Computed values

Calculations on a neutral C vacancy (next to 2 Cr and 4 Ti) in Ti5CrC2N4 in P1 (24-atom cell, from the pure elements) with PBEsol (remark: doubtful) yield a formation energy E_f of 0.38 eV.

Calculations on FeCaBa₂Se₆ in C2/m, monoclinic with PET-OMat-S (machine-learned potential) yield a mean atomic volume of 28.7 A^3/atom.